Simulation summary

| Formula | System | Theory | Remark | Result |
|---|---|---|---|---|
| MoOF(a) → MoF(a) + O(a) on the Mo(110) surface with a preadsorbed oxygen density of 6.2 atoms/nm² | cell cross-section 1.12 nm^2 | optB88-vdW//rev-vdW-DF2 | the same calculation in rev-vdW-DF2 missed its lab check on clean surfaces' barriers; the layer rearranges into a higher form than its reference, and a lower one may exist | E_TS − E_IS, with the adsorbed reactant as initial state 0.69 eV; transition-state destabilisation relative to the clean surface, both energies referenced to the gas (positive = less stable) 0.91 eV |
| the reaction BHCl* → BH* + Cl* on Ru(0001) | - | RPBE//rev-vdW-DF2 | - | E_TS − E_IS, with the adsorbed reactant as initial state 0.45 eV |